Computed values

1. AgRuSrP (#129): r2SCAN spectral width of the hyperbolic regime 0.00 eV, mean interband ε″ (800–2500 nm) 20
2. Ga₃Mn₄V₂ (#164): r2SCAN average Bader volume of V 12.2 Å^3, average Bader volume of Mn 13.5 Å^3, average Bader volume of Ga 16.1 Å^3
3. AlIrRuV (#216): r2SCAN unscreened free-electron (Drude) plasma energy 2.28 eV, lowest volume plasmon energy Ep 20.35 eV, solar absorptance of an opaque sample 46 %, T_lum (film thickness 10 nm) 12 %, mean interband ε″ (800–2500 nm) 15
4. YMnO3 (P21/m): r²SCAN+U G-modulus 71.7 GPa, Young modulus 181 GPa, transverse contraction ratio 0.26, mass density 5.02 g cm⁻³, bulk modulus B 110 GPa, universal elastic anisotropy (AU) 1.4; vs experiment: YMnO3 (hexagonal, P63cm): density = 5.14 g/cm³ (single crystal)